Within WC, Ir1 V3 Zr2 (space group R$\bar{3}$m) (remark: doubtful: the average over energy may be far from the value at the Fermi level itself, and can even change the other way) is found to have a density of states within about 0.4 eV of the Fermi level of 0.904 states/eV per atom.
A Bi$_{Ge}$ center (5-fold site) in Ba1 Ge3 Pt1 (space group I4mm) (1 of 15 replaced) was studied in mBEEF, where its density of states within about 0.4 eV of the Fermi level equals 0.328 states/eV per atom.
Ni substituting for Ta in Ta2Co (space group I4/mcm) (1 in 16) was studied in HSE, where its density of states within about 0.4 eV of the Fermi level equals 0.584 states/eV per atom.
Sc substituting for Nb in 2H-NbSe2 (space group P63/mmc) (12.5% Sc) was studied in GFN1-xTB (tight binding) (remark: doubtful: the cells may differ in a second way, such as a distortion that only some of them made, so their differences needn't come from the stated change), where its density of states within about 0.4 eV of the Fermi level equals 1.054 states/eV per atom.